Q: What does TPSS give for Hf2TiMoSi4 (space group No. 47) (remark: doubtful: it includes the strain energy of another functional's geometry)?
A: The formation energy from the elements is -0.4 eV/atom.

Task: estimate the AM05 result for Co3Au3PdZn (space group No. 99) (remark: doubtful: it includes the strain energy of another functional's geometry).
Answer: formation energy from the elements 0.1 eV/atom

Q: What does MACE-MPA-0 (machine-learned potential) give for CrW2CN2 (space group No. 44) (remark: not the ground state)?
A: The formation energy from the elements is -0.1 eV/atom.

Task: estimate the DFT (LDA) result for AuInTe2 (space group No. 156).
Answer: formation energy from the elements -0.1 eV/atom

Task: estimate the DFT (PBEsol) result for KYHf2O6 (space group No. 38).
Answer: formation energy from the elements -3.3 eV/atom

Task: estimate the RPBE result for BaSrTiSnO6 (space group No. 25) (remark: doubtful: it includes the strain energy of another functional's geometry).
Answer: formation energy from the elements -2.4 eV/atom

Task: estimate the DFT (r2SCAN) result for Na3W4O12 (space group Im-3m).
Answer: formation energy from the elements -2.3 eV/atom

Q: What does PET-MAD-S 1.6 (machine-learned potential) give for PbSi3C2Ge2 (space group No. 35)?
A: The formation energy from the elements is 0.5 eV/atom.